Q: What does evGW0@r2SCAN give for Pb2GeBr6 (space group P-31m, #162)?
A: The theoretical band gap is 3.40 eV.

Q: What does hybrid DFT (HSE06) give for ordered In0.6Ga0.4Te (space group I4/mmm, #139)?
A: The theoretical band gap is 0.00 eV.

Q: What does HISS give for K2AgAuS2 (space group C2/m, #12)?
A: The theoretical band gap is 3.42 eV.

Task: estimate the LDA (VWN) result for the (10-10) facet of NaLi2LaP2 (space group P-3m1, #164) (11.1 Å film).
Answer: theoretical band gap 0.63 eV

Task: estimate the optB86b-vdW result for Mg3Hf2TiN6 (space group C2/m, #12).
Answer: theoretical band gap 0.81 eV

Q: What does hybrid DFT (HSE06) give for the (110) facet of AgZnTe2 (space group I-42d, #122) (8.8 Å film)?
A: The theoretical band gap is 0.00 eV.

Task: estimate the HSE06+D3(BJ) result for a sheet of Hf2Zr2S5Te3 (space group Pm) (3 layers).
Answer: theoretical band gap 0.00 eV

Q: What does r2SCAN+SOC give for the (001) surface of Hf6CuZn5 (space group Immm) (13.8 Å film)?
A: The theoretical band gap is 0.00 eV.

Task: estimate the HISS result for CoFe3PtNi3 (space group Cm, #8).
Answer: theoretical band gap 0.00 eV

Measurements on SiO2 (amorphous, fused silica) find a band gap of 8.9 eV.
Q: What does hybrid DFT (HSE06) give for alpha-cristobalite silica?
A: The theoretical band gap is 7.40 eV.

Q: What does hybrid DFT (HSE06) give for the (10-11) facet of HgAs2 (space group P-3m1, #164) (5.6 Å film)?
A: The theoretical band gap is 0.00 eV.

Task: estimate the DFT (PBEsol) result for ordered MgHf0.5Ti0.5PN (space group P-1, #2).
Answer: theoretical band gap 0.00 eV